Within r²SCAN, rock-salt MnSe is found to have an electron band mass of 1.19 mₑ.
Ba2LuTaO6 in Fm-3m was studied in r²SCAN, where its electron band mass equals 0.66 mₑ.
RbNbS3 in Cmc21 was studied in r2SCAN+rVV10, where its electron band mass equals 0.98 mₑ.
Within r²SCAN, beta-AgGaO2 is found to have an electron band mass of 0.26 mₑ.
Within r²SCAN, CuScTe2 in P3m1 is found to have an electron band mass of 0.72 mₑ.
BaBi2O4 in C2/m was studied in r²SCAN, where its electron band mass equals 1.51 mₑ.
NbOI2 in C2 was studied in r²SCAN, where its electron band mass equals 0.73 mₑ.
HgBr in P-3m1 was studied in r2SCAN+rVV10, where its electron band mass equals 0.23 mₑ.
Ba2GaGeN in P21/m was studied in r²SCAN, where its electron band mass equals 0.45 mₑ.
Within r²SCAN, Ba2NbSbO6 in R3 is found to have an electron band mass of 1.32 mₑ.
chalcostibite CuSbS2 was studied in r2SCAN+D4, where its electron band mass equals 0.58 mₑ.
orthorhombic SrSnO3 in Pnma was studied in r²SCAN, where its electron band mass equals 0.37 mₑ.
Within r2SCAN+rVV10, Ca3Al2As4 in Pnnm is found to have an electron band mass of 0.34 mₑ.
CaHI in P4/nmm was studied in r²SCAN, where its electron band mass equals 0.50 mₑ.
Within r²SCAN, BaGeN2 in Cmce is found to have an electron band mass of 0.36 mₑ.
Within r²SCAN, YSn2TaO6 in Fm-3m is found to have an electron band mass of 0.29 mₑ.
Within r²SCAN, TlGaSe2 in I4/mcm is found to have an electron band mass of 0.38 mₑ.
BiIBr2 in Pnma was studied in r2SCAN+D3, where its electron band mass equals 0.67 mₑ.
Within r²SCAN, Ba2CdWO6 in R-3 is found to have an electron band mass of 2.02 mₑ.
Zr2PNI2 in P21/m was studied in r2SCAN+D4, where its electron band mass equals 0.47 mₑ.
InGaS3 in Cmc21 was studied in r2SCAN+rVV10, where its electron band mass equals 0.26 mₑ.
Within r2SCAN+rVV10, CsHgCl3 in I4/mmm is found to have an electron band mass of 0.62 mₑ.
Within r2SCAN+rVV10, Zn7O6Cl2 in P-4m2 is found to have an electron band mass of 0.33 mₑ.
Within r²SCAN, SnI2 in P-3m1 is found to have an electron band mass of 0.37 mₑ.
Within HSE06 with spin-orbit coupling where it matters, LiSiS in P-3m1 is found to have an electron band mass of 0.23 mₑ.
GaPO4 in I-4 was studied in r²SCAN, where its electron band mass equals 0.56 mₑ.
Within r2SCAN+D4, 2H-MoSe2 in P63/mmc is found to have an electron band mass of 0.84 mₑ. As measured, MoSe2 (P63/mmc) has an electron mass of 0.8 m_e (monolayer).
Ba2Sn in Pnma was studied in r2SCAN+rVV10, where its electron band mass equals 0.31 mₑ.
ZnAlSbSe in Pmm2 was studied in r2SCAN+rVV10, where its electron band mass equals 0.19 mₑ.
Cu2Ga3Se4Br3 in Pm was studied in r2SCAN+D4, where its electron band mass equals 0.24 mₑ.
GaSe in P-6m2 was studied in r2SCAN+rVV10, where its electron band mass equals 0.26 mₑ. In the lab, GaSe (phase not stated) shows an electron mass of 0.5 m_e (in the basal plane).
Within r²SCAN, tetragonal double perovskite Sr2GaSbO6 is found to have an electron band mass of 0.31 mₑ.